First-principles data

We ran r2SCAN ΔSCF on r2SCAN+rVV10 geometries on a C atom (in C7H12NZr; bonded to H, 2 C and Zr; one of 5 alike) of the adsorbed product of the step O-Zr(C5H5)(NMe2)2* → O-ZrH(C5H5)(NMe2)* + MeN=CH2 (earlier: ZrCp(NMe2)3 binds at O-H and loses NMe2 as HNMe2) on α-cristobalite SiO$_{2}$(101) slab with single (Q3) silanols at a coverage of 4.9 nm⁻² (coverage 0.61 × 10¹⁴ cm⁻²) (remark: its lab check passed, but had no case like this; the product may have lower forms) and found that its C 1s binding energy (referenced to the vacuum level of the adsorbate-free surface, calibrated to one measured line) is 290.38 eV. When a C atom (bonded to 3 H and C; one of 2 alike) of intact adsorbed iPrOH on clean Ru(0001) (coverage 0.99 × 10¹⁴ cm⁻²) is calculated with r2SCAN ΔSCF on r2SCAN+rVV10 geometries, the E$_{B}$(C 1s) (E$_{F}$ = 0, calibrated to one experimental line) is 284.65 eV.